Computed values

Crystal	Symmetry	System	Functional	Remark	Result
IrAgCu3	Cm	-	HSE06	-	density of states within about 0.2 eV of the Fermi energy 0.355 states/eV per atom; shear modulus (VRH average) 62.82 GPa; isotropic Young's modulus in the Voigt–Reuss–Hill (VRH) scheme 166.2 GPa; polycrystalline Poisson's ratio ν (Hill average) 0.323; longitudinal wave speed cL in a polycrystal 4.476 km s⁻¹; speed of sound (shear waves, polycrystal) 2.289 km s⁻¹
Ba2SrNa	F-43m	lattice parameters set to Ba2SrCa values	r2SCAN	-	density of states within about 0.2 eV of the Fermi energy 1.444 states/eV per atom; unscreened plasma energy averaged over polarisation directions 2.689 eV; direction-averaged ρλ 20.09 10⁻¹⁶ Ω m²
SrMg4Sc	F-43m	uniaxial strain ε = +2.4% along [110]	r2SCAN	-	density of states within about 0.2 eV of the Fermi energy 0.753 states/eV per atom; E(ε) − E(0) 2.960 meV/atom; longitudinal stress in uniaxial tension (+) or compression (−) 1.335 GPa
TaMo5	P4/mmm	-	PBEsol	-	density of states within about 0.2 eV of the Fermi energy 0.538 states/eV per atom; unscreened plasma energy averaged over polarisation directions 7.488 eV; intraband plasma frequency ωp (E ∥ ab) 7.601 eV; intraband plasma frequency ωp (E ∥ c) 7.257 eV; direction-averaged ρλ 7.531 10⁻¹⁶ Ω m²; ab-plane ρ × λ 7.481 10⁻¹⁶ Ω m²
ScGaSb2Te6	R3m	-	r2SCAN+rVV10	doubtful	density of states within about 0.2 eV of the Fermi energy 0.243 states/eV per atom
ZrAuCl6	P-1	-3% (010) biaxial strain, out-of-plane dimension fixed	optB88-vdW	-	density of states within about 0.2 eV of the Fermi energy 0.561 states/eV per atom; E(ε) − E(0) 12.93 meV/atom; average of the two in-plane principal stresses (tension taken as positive) -3.037 GPa
CaMgAgY	F-43m	uniaxial strain ε = +3.6% along [110]	rMS-RPBEl	-	density of states within about 0.2 eV of the Fermi energy 0.799 states/eV per atom; mean Fermi speed 4.274 10⁵ m/s; E(ε) − E(0) 6.038 meV/atom; longitudinal stress in uniaxial tension (+) or compression (−) 1.982 GPa
WZrS2Se2	P3m1	lattice parameters set to WVS2Se2 values	HSE06+D3(BJ)	-	density of states within about 0.2 eV of the Fermi energy 0.181 states/eV per atom
NaAu2Cl3	I4/mmm	lattice parameters set to NaAg2Cl3 values	MS0	-	density of states within about 0.2 eV of the Fermi energy 0.195 states/eV per atom
MgScCu2	Fm-3m	-	PBEsol	-	density of states within about 0.2 eV of the Fermi energy 0.665 states/eV per atom; mean Fermi speed 5.042 10⁵ m/s; shear modulus (VRH average) 41.04 GPa; isotropic Young's modulus in the Voigt–Reuss–Hill (VRH) scheme 106.7 GPa; stiffness matrix element C11 122.8 GPa; stiffness matrix element C12 71.98 GPa
trigonal barium disilicide	P-3m1	uniaxial strain ∥ [11-20]: -2.4%, transverse dimensions constant	PBEsol	-	density of states within about 0.2 eV of the Fermi energy 0.358 states/eV per atom; mean Fermi speed 5.953 10⁵ m/s; unscreened plasma energy averaged over polarisation directions 4.075 eV; direction-averaged ρλ 20.55 10⁻¹⁶ Ω m²; E(ε) − E(0) 5.905 meV/atom; longitudinal stress in uniaxial tension (+) or compression (−) -3.289 GPa
C15 NbCr2	-	uniaxial strain ε = -1.2% along [110]	HSE06	-	density of states within about 0.2 eV of the Fermi energy 0.574 states/eV per atom; E(ε) − E(0) 1.076 meV/atom; longitudinal stress in uniaxial tension (+) or compression (−) -2.019 GPa